Computed values

We ran PBEsol on the Al$_{6}$Cu$_{3}$Rh (11-20) surface in P3m1 (d$_{slab}$ = 4.1 Å) and found that its near-Fermi-level density of states (DOS, window half-width ≈ 0.2 eV) is 0.483 states/eV per atom.

When Mn substituting for Si in tetragonal SiS2 in I-42d (1 in 8) is calculated with SCAN, the total spin moment m$_{s}$ of the cell is 3 μB and the maximum atom-resolved spin moment is 3.197 μB.

When the BiCoRbCl$_{6}$ (11-20) surface in P312 (d$_{slab}$ = 6.7 Å) is calculated with HSE06, the ionisation energy is 7.7 eV.

We ran HSE06 on a zirconium substitutional on hafnium (Zr$_{\mathrm{Hf}}$) in TaHf$_{2}$VC$_{4}$ in R-3m (1-in-8 replacement) and found that its near-Fermi-level density of states (DOS, window half-width ≈ 0.4 eV) is 0.252 states/eV per atom.

When a neutral Pt-on-Ti antisite (13-fold site) in Ti3Pt4Si4 in C2/m (33-atom cell, from the pure elements) is calculated with HSE06 (remark: doubtful: it includes the strain energy of another functional's geometry), the formation enthalpy is 1.7 eV.

When NaIBr$_{2}$ in P6$_{3}$/mmc is calculated with PBEsol, the C$_{44}$ is -0.28 GPa.

When the Zn$_{2}$MgSSe$_{2}$ (100) surface in Imm2 (d$_{slab}$ = 9.9 Å) is calculated with PBEsol+D3(BJ), the ionisation energy is 5.8 eV.

When the ZnCaAsH (11-20) surface in R-3m (d$_{slab}$ = 10.2 Å) is calculated with HSE06, the separation of the film's two opposite outermost atomic planes is 8.607 Å and the minimum distance between any two atoms is 1.669 Å.

When the SrBaTe$_{2}$ (11-20) surface in R3m (d$_{slab}$ = 9.4 Å) is calculated with HSE06, the calculated band-gap energy is 2.6 eV.

We ran mBJ on P substituting for O in HfGeO4 in C2/c (1 in 16) and found that its total spin moment m$_{s}$ of the cell is 1 μB and its maximum atom-resolved spin moment is 0.363 μB.

We ran PBEsol on a selenium substitutional on oxygen (Se$_{\mathrm{O}}$) in IrO$_{2}$ in Pa-3 (1-in-16 replacement) and found that its substitution energy is 3.6 eV.

When the TiZr$_{2}$HfN$_{2}$ (010) surface in Amm2 (d$_{slab}$ = 3.8 Å) is calculated with r2SCAN, the calculated band-gap energy is 0.0 eV.